Calculated properties

Within PBEsol on r²SCAN geometries, copper in place of an tungsten atom in amorphous W₅₀Si₂₀N₃₀ (unweighted average over sites) (remark: not checked against measurements; a learned potential made the glass; the glass settled further at some sites; sites were chosen for an easy hop of the host's atom) is found to have a migration energy for exchange with a neighbouring W vacancy of 0.34 eV.
Within PBEsol on r²SCAN geometries, Au on W's site in amorphous WN (mean over sites) (remark: not checked against measurements; a learned potential made the glass; only 2 sites gave a value; sites were chosen for an easy hop of the host's atom) is found to have a migration energy for exchange with a neighbouring W vacancy of 0.41 eV.
Within PBEsol on r²SCAN geometries, iridium in place of an tungsten atom in amorphous W₅₀Si₂₀N₃₀ (unweighted average over sites) (remark: not checked against measurements; a learned potential made the glass; the glass settled further at some sites; other atoms move most in some hops; sites were chosen for an easy hop of the host's atom) is found to have a migration energy for exchange with a neighbouring W vacancy of 0.75 eV and a relative activation energy for vacancy hopping vs W (barrier difference less binding) of -0.98 eV.
boron in place of an tungsten atom in amorphous W₂N (unweighted average over sites) was studied in PBEsol on r²SCAN geometries (remark: not checked against measurements; a learned potential made the glass; some hops end in hardly any well; some hops don't start from their lowest state; sites were chosen for an easy hop of the host's atom), where its migration energy for exchange with a neighbouring W vacancy equals 1.64 eV.
aluminum in place of an tungsten atom in amorphous WSi₂ (unweighted average over sites) was studied in DFT-r2SCAN (remark: not checked against measurements; a learned potential made the glass; sites were chosen for an easy hop of the host's atom), where its migration energy for exchange with a neighbouring W vacancy equals 0.79 eV.
palladium in place of an tungsten atom in amorphous WN (unweighted average over sites) was studied in RPBE on r²SCAN geometries (remark: not checked against measurements; a learned potential made the glass; some hops don't start from their lowest state; sites were chosen for an easy hop of the host's atom), where its migration energy for exchange with a neighbouring W vacancy equals 0.11 eV.
lanthanum in place of an tungsten atom in amorphous WN (unweighted average over sites) was studied in PBEsol on r²SCAN geometries (remark: not checked against measurements; a learned potential made the glass; only 1 site gave a value; sites were chosen for an easy hop of the host's atom), where its migration energy for exchange with a neighbouring W vacancy equals 0.46 eV and its relative activation energy for vacancy hopping vs W (barrier difference less binding) equals -0.96 eV.
Within RPBE on r²SCAN geometries, Rh on W's site in amorphous W39Si23N38 (mean over sites) (remark: not checked against measurements; a learned potential made the glass; sites were chosen for an easy hop of the host's atom) is found to have a migration energy for exchange with a neighbouring W vacancy of 1.10 eV.